DFT results

## α-cristobalite SiO2(101) surface with 4.9 single silanol groups per nm², surface O atom (bonded to Si, and to Zn of the adsorbate; 0.4 Å below the adsorbate-free surface's top heavy atom) beside the adsorbed product of the step O-ZnCl* + Sb(SiMe3)3 → O-Zn(Sb(SiMe3)2)* + SiMe3Cl (earlier: ZnCl2 binds at O-H and loses Cl as HCl), at a coverage of 0.61/nm²
r2SCAN on r2SCAN+rVV10 geometries results
remark: the product may have lower forms; less sure, as electrons probably drifted into a level that the hole pulls down
Bader charge on core-ionised O, counting the hole's positive charge: -0.85 e

## hydroxylated m-ZrO2(-111) at a bridging OH coverage of 4.5 nm⁻², surface O atom (bonded to 2 Zr, and to Zr of the adsorbate; 0.4 Å below the adsorbate-free surface's top heavy atom) beside the adsorbed product of the step O-H* + O-Zr(NMe2)3* → (O)2Zr(NMe2)2* + HNMe2 (earlier: Zr(NMe2)4 binds at O-H and loses NMe2 as HNMe2), at a coverage of 0.75/nm²
r2SCAN on r2SCAN+rVV10 geometries results
remark: the product may have lower forms
ground-state partial charge on O from Bader analysis: -1.29 e
Bader charge on core-ionised O, counting the hole's positive charge: -0.80 e

## A-type La2O3, Hf–Zr complex (Hf(La)–Zr(La)), charge 0, on the O site with 4 La at 2.37 to 2.45 Å, atom: O with 1 Hf at 2.08 Å, 1 Zr at 2.18 Å and 2 La at 2.48 to 2.49 Å, 2.1 Å from the defect
r2SCAN results
ground-state q_Bader(O): -1.38 e
Δq_Bader(O) relative to the pristine bulk: -0.02 e

## rutile SnO2(110) hydroxylated to 4.7 terminal OH and 4.7 bridging OH per nm², O atom (in C2H5O; bonded to C, and to Sn of the surface; accepting 2 H bonds from O) of the adsorbed product of the step OH* + EtOH → OEt* + H2O, at a coverage of 0.78/nm²
r2SCAN on r2SCAN+rVV10 geometries results
remark: the product may have lower forms
ground-state partial charge on O from Bader analysis: -1.21 e
Bader charge on core-ionised O, counting the hole's positive charge: -0.73 e
increase in the adsorbate's Bader electron population with the core hole (an overestimate of the charge transfer): 0.30

## (2×1)-reconstructed Si(100) surface with one Si–NH2 and one Si–H per dimer, all Si–NH2 on the same side of the row, O atom (in O2Ru; bonded to Ru, and to Si of the surface) of reacted RuO4 (split into ORu (on Si) and 3 × O (on Si)), at a coverage of 0.85/nm²
r2SCAN on r2SCAN+rVV10 geometries results
remark: other products may be lower
ground-state partial charge on O from Bader analysis: -1.34 e
Bader charge on core-ionised O, counting the hole's positive charge: -0.85 e
increase in the adsorbate's Bader electron population with the core hole (an overestimate of the charge transfer): 0.58

## HfZrO4 (Pc), La on Zr's site next to Sc on Hf's site, polar orthorhombic phase, Hf and Zr in alternate (001) planes, charge 0, atom: O with 1 O at 1.49 Å, 1 Sc at 2.14 Å, 1 Zr at 2.15 Å and 1 La at 2.55 Å, 2.1 Å from the defect
r2SCAN results
ground-state q_Bader(O): -0.74 e
Δq_Bader(O) relative to the pristine bulk: 0.58 e

## cubic Sc2O3 (Ia-3, #206), Mg–Mg complex (Mg(Sc)–Mg(Sc)), net charge 0, two Sc sites with Sc–O bond lengths of 2.08–2.16 Å (×6) and 2.12 Å (×6) respectively
r2SCAN results
atoms-in-molecules (AIM) charge of one oxygen atom 1.0 Å from the defect's center: -0.82 e
atoms-in-molecules (AIM) charge of one oxygen atom 1.9 Å from the defect's center: -0.83 e
avg. Bader charge (2 O sites, 2.5 Å from defect center): -1.41 e
avg. Bader charge (2 O sites, 2.8 Å from defect center): -1.42 e
atoms-in-molecules (AIM) charge of one oxygen atom 2.9 Å from the defect's center: -1.39 e
atoms-in-molecules (AIM) charge of one oxygen atom 3.1 Å from the defect's center: -1.41 e

## amorphous Al2O3 with 7.2 OH per nm², O atom (bonded to C and Si, and to Al of the surface) of intact adsorbed Si(OEt)4, coverage 0.45 per nm²
r2SCAN on r2SCAN+rVV10 geometries results
remark: one small patch, and a learned potential made the glass; the surface is metastable, as it has a lower form
ground-state partial charge on O from Bader analysis: -1.42 e
Bader charge on core-ionised O, counting the hole's positive charge: -0.82 e
increase in the adsorbate's Bader electron population with the core hole (an overestimate of the charge transfer): 0.10

## Y2O3(111) (bixbyite, hydroxylated, bridging OH: 3.1 nm⁻²), surface O atom (bonded to 2 Y, and to Si of the adsorbate; 0.1 Å above the adsorbate-free surface's top heavy atom) beside reacted SiMe3Cl (split into C3H9Si (on O) and Cl (on Y)), at a coverage of 0.52/nm²
r2SCAN on r2SCAN+rVV10 geometries results
remark: other products may be lower
ground-state partial charge on O from Bader analysis: -1.59 e
Bader charge on core-ionised O, counting the hole's positive charge: -0.91 e

## orthorhombic Hf0.5Zr0.5O2 between TiN(111) electrodes with 5.6 more O per nm², O atom (bonded to 1 Hf at 2.07 Å and 3 Ti at 2.09 to 2.34 Å; 2.9 Å from the defect's centre; 1.3 Å outside the electrode's outer plane that the polarization points towards) at Cl on N's site (0.9 Å into the electrode from the electrode's outer plane that the polarization points towards) in a stack
r2SCAN results
remark: one small model of the interface; the oxide has a head-to-head domain wall
Bader partial charge q of oxygen (ground state): -1.40 e

## bare rutile TiO2(110), surface O atom (bonded to Mo of the adsorbate; 2.1 Å above the adsorbate-free surface's top heavy atom) beside reacted MoF6 (split into F4MoO (with O from the slab, on O and Ti) and 2 × F (on Ti)), coverage 0.87 per nm²
r2SCAN on r2SCAN+rVV10 geometries results
remark: other products may be lower
ground-state partial charge on O from Bader analysis: -0.71 e
Bader charge on core-ionised O, counting the hole's positive charge: -0.47 e

## W(110)/monoclinic HfO2(010)/W(110) stack, O atom (bonded to 4 Hf at 2.12 to 2.29 Å; 4.0 Å from the defect's centre; 4.1 Å into the monoclinic HfO2(010) from the electrode's outer plane) at N on O's site (1.5 Å outside the electrode's outer plane) in a stack
r2SCAN results
remark: one small model of the interface; atoms move off their sites
Bader partial charge q of oxygen (ground state): -1.40 e
electron accumulation on the atom upon its core ionization, counted over bands within approx. 1 eV of the Fermi level: 0.00